Calculations on Sc3RhGa2AlGe2 (space group Amm2) with r²SCAN yield a colour CIELAB (L*) of 75, a colour CIELAB (a*) of 3, a colour CIELAB (b*) of -4 and a colour CIELAB (C*) of 5.

With r²SCAN, we obtain for ScAgAl (space group P-6m2) a states at the Fermi level per eV per atom of its element (Sc 3d) of 1.16, a states at the Fermi level per eV per atom of its element (Ag 4d) of 0.075 and a states at the Fermi level per eV per atom of its element (Al 3p) of 0.37.

With r²SCAN, we obtain for U2PN2 (space group P-3m1) a unscreened plasma energy of free electrons of 1.11 eV, a lowest plasmon of 14.99 eV, a sunlight absorbed by an opaque piece of 60 %, a daylight through a 10 nm film of 30 %, a width of hyperbolic range of 0.00 eV and a mean interband ε2 from 800 to 2500 nm of 14.

With r2SCAN+rVV10 shifted to the HSE06 gap, we obtain for TlHg2PaCl6 (space group Fm-3m) a direct absorption at 589 nm of 0.00 per μm and an efficiency of an ideal solar cell 0.5 μm thick by direct absorption of 9.4 %.

Calculations on MgTi4Te8 (space group R-3m) with r2SCAN+rVV10 yield a states at the Fermi level per eV per atom of its element (Ti 3d) of 1.32, a states at the Fermi level per eV per atom of its element (Te 5s) of 0.007 and a states at the Fermi level per eV per atom of its element (Te 5p) of 0.13.

Calculations on MoNiPd (space group Imm2) with r²SCAN yield a wavelength (dip in reflectance) of 650 nm and a reflectance (dip in reflectance) of 60 %.

Calculations on SnHPO4 (space group P21/c) with r2SCAN+rVV10 yield a field gradient Vzz (Sn) of -20.9 ×10²¹ V/m², a field gradient's asymmetry (Sn) of 0.09, a field gradient Vzz (H) of 2.35 ×10²¹ V/m², a field gradient's asymmetry (H) of 0.14, a quadrupole coupling size (H) of 0.163 MHz and a highest NQR line (H) of 0.128 MHz.

With HSE06, we obtain for KBaPdF6 (space group Cm) a calculated band gap of 2.9 eV.

Calculations on La2Ru3Si (space group R-3m) with r²SCAN (remark: metallic, and in good metals electrons carry most of the heat) yield a bulk over shear modulus of 3.75, a longitudinal sound speed of 4.55 km/s, a transverse sound speed of 2.02 km/s, a mean sound speed of 2.28 km/s, a Debye temperature of 257 K and a minimum lattice thermal conductivity of 0.68 W/(m K).

Calculations on La2IrCu3Ga4 (space group P-4m2) with r²SCAN yield an elastic constant (C11) of 160 GPa, an elastic constant (C12) of 52.7 GPa, an elastic constant (C13) of 88.3 GPa, an elastic constant (C33) of 129 GPa, an elastic constant (C44) of 46.9 GPa and an elastic constant (C66) of 22.8 GPa.

Calculations on Ta2V3Al (space group R-3m) with r²SCAN yield a permittivity at 633 nm (ε1) of -0.95 and a permittivity at 633 nm (ε2) of 27.

Calculations on In3Te3I (space group Pnma) with r2SCAN+rVV10 yield a calculated least direct gap with spin-orbit coupling of 1.53 eV.

With r²SCAN, we obtain for Sr8Pd5Pt (space group I-4) a formation energy of -0.6 eV/atom.

Calculations on La2Nb2O5S2 (space group I4/mmm) with r²SCAN yield a states at the Fermi level of 0.19 per eV per atom.

Calculations on CaCr(PO4)2 (space group P-3) with r2SCAN+U yield an effective density of valence states at 300 K of 6.3e+20 per cm³, a distance to the next valence band of its spin of 0.00 eV and a distance to the valence top of the other spin of 0.21 eV.

With r²SCAN, we obtain for Ca3RhGa3Ge2 (space group P-62m) a formation energy of -0.7 eV/atom.

Calculations on Cs3BiF8 (space group P63mc) with r²SCAN yield a formation energy of -2.6 eV/atom.

Calculations on Ta4Nb5Pt2 (space group C2/m) with r²SCAN yield an electrons per atom (filled shells, Ta 5d) of 4.0, a band centre from the Fermi level (filled shells, Ta 5d) of -2.06 eV, an electrons per atom (filled shells, Nb 4d) of 4.3, a band centre from the Fermi level (filled shells, Nb 4d) of -2.13 eV, an electrons per atom (filled shells, Pt 5d) of 8.8 and a band centre from the Fermi level (filled shells, Pt 5d) of -4.31 eV.

With r²SCAN, we obtain for Ba2Pd4Sn3As (space group P-4m2) an electrons per atom (filled shells, Sn 5p) of 2.9, a band centre from the Fermi level (filled shells, Sn 5p) of -2.61 eV, an electrons per atom (filled shells, As 4s) of 1.8, a band centre from the Fermi level (filled shells, As 4s) of -10.85 eV, an electrons per atom (filled shells, As 4p) of 3.8 and a band centre from the Fermi level (filled shells, As 4p) of -2.96 eV.

With r²SCAN, we obtain for CoRu3Al4 (space group I4/mmm) a volume of 13 Å³/atom.

Calculations on K2Li2ThTe4 (space group C2/m) with r2SCAN+rVV10 yield a field gradient Vzz (K) of -0.38 ×10²¹ V/m², a field gradient's asymmetry (K) of 0.45, a quadrupole coupling size (K) of 0.558 MHz, a highest NQR line (K) of 0.288 MHz, a field gradient Vzz (Li) of 0.025 ×10²¹ V/m² and a field gradient's asymmetry (Li) of 0.98.

With r2SCAN+rVV10 shifted to the HSE06 gap, we obtain for Ca3AsBr2Cl (space group P4/mmm) a calculated onset above band gap of 0.02 eV, an onset of direct absorption at 10 per μm of 2.96 eV, a direct absorption at 589 nm of 0.00 per μm and an efficiency of an ideal solar cell 0.5 μm thick by direct absorption of 11.8 %.

With r²SCAN, we obtain for LaSc2 (space group P-3m1) a site moments (La) of -0.08 μB.

With r²SCAN, we obtain for CaBe2P2 (space group P-3m1) a quadrupole coupling size (Be) of 0.058 MHz, a highest NQR line (Be) of 0.029 MHz, a field gradient Vzz (P) of -0.31 ×10²¹ V/m² and a field gradient's asymmetry (P) of 0.00.